We ran HSE06 on the RhLa2 (11-20) surface (R-3m) (4.2 Å slab) (remark: doubtful: it includes the strain energy of another functional's geometry) and found that its specific surface energy is 0.94 J/m^2.
When the (100) surface of MoPt4 (I4/m) (15.5 Å film) is calculated with HSE06 (remark: doubtful: it includes the strain energy of another functional's geometry), the specific surface energy is 2.62 J/m^2.
We ran r²SCAN on the PdTa (100) surface (P4/nmm) (4.9 Å slab) and found that its specific surface energy is 2.65 J/m^2.
We ran HSE06 on the MgSiPAs (010) surface (Cc) (8.3 Å slab) and found that its specific surface energy is 0.79 J/m^2.
We ran r2SCAN+rVV10 on the (010) surface of Fe2Nb2O7 (C2/m) (8.1 Å film) and found that its specific surface energy is 0.68 J/m^2.
We ran PET-MAD-S 1.6 (machine-learned potential) on the CuCaO2 (001) surface (Cmcm) (7.7 Å slab) and found that its specific surface energy is 1.10 J/m^2.
When the Ca5S4Se (010) surface (C2/m) (8.0 Å slab) is calculated with HSE06, the specific surface energy is 0.91 J/m^2.
We ran HSE06 on the (11-20) surface of CsMnBiCl6 (P312) (13.7 Å film) and found that its specific surface energy is 0.14 J/m^2.
We ran optB88-vdW on the AlZn (100) surface (P4/nmm) (4.2 Å slab) (remark: doubtful: it includes the strain energy of another functional's geometry) and found that its specific surface energy is 0.90 J/m^2.
We ran r²SCAN on the ZnMgO2 (100) surface (Pmma) (14.8 Å slab) and found that its specific surface energy is 0.96 J/m^2.
We ran PBEsol on the BiCa2Sb (11-20) surface (R3m) (9.8 Å slab) and found that its specific surface energy is 0.71 J/m^2.
When the Sn3Co2Y3 (010) surface (C2/m) (6.5 Å slab) is calculated with AM05 (remark: doubtful: it includes the strain energy of another functional's geometry), the specific surface energy is 1.63 J/m^2.
When the osmium ditelluride (100) surface (Pnnm) (5.3 Å slab) is calculated with PET-MAD-S 1.6 (machine-learned potential), the specific surface energy is 1.61 J/m^2.
We ran r2SCAN+rVV10 on the Sn2Mg2GeO8 (100) surface (C2/m) (10.0 Å slab) and found that its specific surface energy is 1.00 J/m^2.
We ran PET-OMAD-S (machine-learned potential) on the (11-20) surface of PdAg5Sn2 (P3m1) (6.1 Å film) and found that its specific surface energy is 0.70 J/m^2.
In the lab, CdO (Fm-3m) shows a mean surface energy of 0.5 J/m² (rough surface enthalpy from heat of dissolution of powder, heat of solution calorimetry). When the cadmium oxide (101) surface (I4/m) (10.4 Å slab) is calculated with PBEsol, the specific surface energy is 0.52 J/m^2.